| Crystal | System | Theory | Result |
|---|---|---|---|
| first transition state in the aqueous cleavage of the Si-O bond of Si(OSiH3)(OH)2-OSiH3 (a cluster model of SiO2) by HF with HCl | 3 further explicit waters, etchant at 1 mol/L, its parts already together, associative path; at this point: Si-F forms and 3 H transfers | B3LYP-D4/C-PCM | Si–O(leaving group) distance 1.614 Å; imaginary-mode frequency νi (magnitude) 256 1/cm; Si-F distance (forming bond) 2.288 Å; angle between the forming bond and the leaving-group bond 82 ° |
| the first transition state in the aqueous cleavage of the Si-O bond of Si(OSiH3)(OH)2-OSiH3 (a cluster model of SiO2) by H2SO4 | 3 further explicit waters, etchant at 1 mol/L, its parts already together, associative path; at this point: Si-O forms and 2 H transfers | B3LYP-D4/C-PCM | Si–O(leaving group) distance 1.745 Å; imaginary-mode frequency νi (magnitude) 585 1/cm; Si-O distance (forming bond) 2.016 Å; angle between the forming bond and the leaving-group bond 177 ° |
| TS1 (Si(OH)2F-OSi(OH)3 + HCl, Si–O cleavage, SiO2 cluster model, aq.) | 3 further explicit waters, etchant at 1 mol/L, its parts already together, associative path; at this point: Si-Cl forms and H transfer | B3LYP-D4/C-PCM | Si–O(leaving group) distance 1.803 Å; imaginary-mode frequency νi (magnitude) 432 1/cm; Si-Cl distance (forming bond) 2.322 Å; angle between the forming bond and the leaving-group bond 179 ° |
| third intermediate in the aqueous cleavage of the Si-O bond of SiF2-O in the ring SiF2O(SiH2O) (a cluster model of strained SiO2) by HF | 3 further explicit waters, etchant at 1 mol/L, associative path; at this point: adduct | B3LYP-D4/C-PCM | Si–O(leaving group) distance 2.007 Å |
| the second transition state in the aqueous cleavage of the Si-O bond of SiF3-OB(OH)2 (a cluster model of borosilicate glass) by acid hydrolysis with H3O⁺ | 3 further explicit waters, etchant at 1 mol/L, associative path; at this point: Si-O forms | B3LYP-D4/C-PCM | Si–O(leaving group) distance 1.640 Å; imaginary-mode frequency νi (magnitude) 71 1/cm; Si-O distance (forming bond) 3.091 Å; angle between the forming bond and the leaving-group bond 178 ° |
| the first transition state in the aqueous cleavage of the Si-O bond of Si(OSi(OH)3)(OH)2-OSi(OH)3 (a cluster model of SiO2) by OH⁻ | 3 further explicit waters, etchant at 1 mol/L, associative path; at this point: Si-O forms and H transfer | B3LYP-D4/C-PCM | Si–O(leaving group) distance 1.662 Å; imaginary-mode frequency νi (magnitude) 625 1/cm; Si-O distance (forming bond) 1.974 Å; angle between the forming bond and the leaving-group bond 88 ° |
| first-formed intermediate in the aqueous reaction of HF with the SiO2 model cluster Si(OSiH3)3-OSiH3 that cleaves the silicon–oxygen bond | 3 further explicit waters, etchant at 1 mol/L, associative path; at this point: adduct | B3LYP-D4/C-PCM | Si–O(leaving group) distance 1.762 Å; silicon–fluorine distance in the new bond 1.769 Å; new bond–leaving group bond angle 178 ° |
| second intermediate in the aqueous cleavage of the Si-O bond of Si(OSiH3)F2-OSiH3 (a cluster model of SiO2) by F⁻ with NH4⁺ | 3 further explicit waters, etchant at 1 mol/L, its parts already together, associative path; at this point: adduct | B3LYP-D4/C-PCM | Si–O(leaving group) distance 1.745 Å |
| first transition state in the aqueous cleavage of the Si-O bond of Si(CH3)3-OSi(OH)3 (a cluster model of a silylated oxide or low-k film) by OH⁻ with N(CH3)4⁺ | 3 further explicit waters, etchant at 1 mol/L, its parts already together, associative path; at this point: Si-O forms | B3LYP-D4/C-PCM | Si–O(leaving group) distance 1.746 Å; imaginary-mode frequency νi (magnitude) 102 1/cm; Si-O distance (forming bond) 2.502 Å; angle between the forming bond and the leaving-group bond 179 ° |
| second transition state in the aqueous cleavage of the Si-O bond of Si(OH)3-OB(OH)2 (a cluster model of borosilicate glass) by H3PO4 | 3 further explicit waters, etchant at 1 mol/L, associative path; at this point: Si-O breaks and H transfer | B3LYP-D4/C-PCM | Si–O(leaving group) distance 1.911 Å; imaginary-mode frequency νi (magnitude) 529 1/cm |
| second intermediate in the aqueous cleavage of the Si-O bond of Si(OSiH3)(OH)2-OSiH3 (a cluster model of SiO2) by H3PO4 with H3O⁺ | 3 further explicit waters, etchant at 1 mol/L, its parts already together, associative path; at this point: adduct | B3LYP-D4/C-PCM | Si–O(leaving group) distance 1.893 Å |
| third transition state in the aqueous cleavage of the Si-O bond of SiF3-OPO(OH)2 (a cluster model of phosphosilicate glass) by water | 3 further explicit waters, in pure water, associative path; at this point: Si-O breaks | B3LYP-D4/C-PCM | Si–O(leaving group) distance 2.251 Å; imaginary-mode frequency νi (magnitude) 107 1/cm |
| the second intermediate in the aqueous cleavage of the Si-O bond of SiF3-OSO2OH (a cluster model of SiO2 in sulfuric acid) by HF2⁻ | 3 further explicit waters, etchant at 1 mol/L, associative path; at this point: adduct | B3LYP-D4/C-PCM | Si–O(leaving group) distance 1.833 Å |
| first transition state in the aqueous cleavage of the Si-O bond of Si(OH)3-OZr(OH)3 (a cluster model of a silicate of Zr) by F⁻ | 3 further explicit waters, etchant at 1 mol/L, associative path; at this point: Si-F forms | B3LYP-D4/C-PCM | Si–O(leaving group) distance 1.689 Å; imaginary-mode frequency νi (magnitude) 182 1/cm; Si-F distance (forming bond) 2.229 Å; angle between the forming bond and the leaving-group bond 78 ° |
| the intermediate in the aqueous cleavage of the Si-O bond of Si(OH)2F-OSi(OH)3 (a cluster model of SiO2) by HCl | 3 further explicit waters, etchant at 1 mol/L, its parts already together, associative path; at this point: adduct | B3LYP-D4/C-PCM | Si–O(leaving group) distance 1.839 Å; silicon–chlorine distance in the new bond 2.277 Å; new bond–leaving group bond angle 179 ° |
| intermediate in the aqueous cleavage of the Si-O bond of Si(OH)2F-OSiH3 (a cluster model of SiO2) by water (helped by NH3) | 3 further explicit waters, etchant at 1 mol/L, associative path; at this point: adduct | B3LYP-D4/C-PCM | Si–O(leaving group) distance 1.714 Å |
| first TS in the aqueous-phase, HF-promoted hydrolysis of the Si-O bond of SiO2 modeled as the cluster SiF3-OSiH3 | 3 further explicit waters, etchant at 1 mol/L, associative path; at this point: Si-O forms | B3LYP-D4/C-PCM | Si–O(leaving group) distance 1.583 Å; imaginary-mode frequency νi (magnitude) 49 1/cm; Si-O distance (forming bond) 2.531 Å; angle between the forming bond and the leaving-group bond 78 ° |
| third transition state in the aqueous cleavage of the Si-O bond of Si(NH2)2(OH)-OSiH3 (a cluster model of silicon oxynitride) by water (helped by H3PO4) | 3 further explicit waters, etchant at 1 mol/L, associative path; at this point: Si-O forms | B3LYP-D4/C-PCM | Si–O(leaving group) distance 1.656 Å; imaginary-mode frequency νi (magnitude) 70 1/cm; Si-O distance (forming bond) 2.892 Å; angle between the forming bond and the leaving-group bond 173 ° |
| first transition state in the aqueous cleavage of the Si-O bond of Si(OH)2-O in the ring Si(OH)2O(Si(OH)2O)2 (a cluster model of strained SiO2) by water (helped by H3PO4) | 3 further explicit waters, etchant at 1 mol/L, associative path; at this point: Si-O forms | B3LYP-D4/C-PCM | Si–O(leaving group) distance 1.680 Å; imaginary-mode frequency νi (magnitude) 107 1/cm; Si-O distance (forming bond) 2.283 Å; angle between the forming bond and the leaving-group bond 179 ° |
| the second transition state in the aqueous cleavage of the Si-O bond of Si(OH)-O at a bridgehead of the cage Si(OSiH2O)3SiH (a cluster model of SiO2) by HF | 3 further explicit waters, etchant at 1 mol/L, associative path; at this point: Si-O breaks and H transfer | B3LYP-D4/C-PCM | Si–O(leaving group) distance 1.894 Å; imaginary-mode frequency νi (magnitude) 554 1/cm |
| fifth transition state in the aqueous cleavage of the Si-O bond of SiF3-OSiH3 (a cluster model of SiO2) by HO2⁻ (keeping its O-O bond) | 3 further explicit waters, etchant at 1 mol/L, associative path; at this point: Si-O breaks | B3LYP-D4/C-PCM | Si–O(leaving group) distance 2.718 Å; imaginary-mode frequency νi (magnitude) 47 1/cm |
| fourth transition state in the aqueous cleavage of the Si-O bond of SiF3-OB(OH)2 (a cluster model of borosilicate glass) by water | 3 further explicit waters, in pure water, associative path; at this point: Si-O breaks | B3LYP-D4/C-PCM | Si–O(leaving group) distance 2.162 Å; imaginary-mode frequency νi (magnitude) 106 1/cm |
| the first transition state in the aqueous cleavage of the Si-O bond of Si(OH)3-OC2H5 (a cluster model of deposited SiO2) by acid hydrolysis with H3O⁺ | 3 further explicit waters, etchant at 1 mol/L, associative path; at this point: Si-O forms and H transfer | B3LYP-D4/C-PCM | Si–O(leaving group) distance 1.747 Å; imaginary-mode frequency νi (magnitude) 195 1/cm; Si-O distance (forming bond) 2.253 Å; angle between the forming bond and the leaving-group bond 179 ° |
| second transition state in the aqueous cleavage of the Si-O bond of Si(OH)3-OAl(OH)3⁻ (a cluster model of a silicate of Al) by H3PO4 | 3 further explicit waters, etchant at 1 mol/L, associative path; at this point: H transfer | B3LYP-D4/C-PCM | Si–O(leaving group) distance 1.692 Å; imaginary-mode frequency νi (magnitude) 664 1/cm |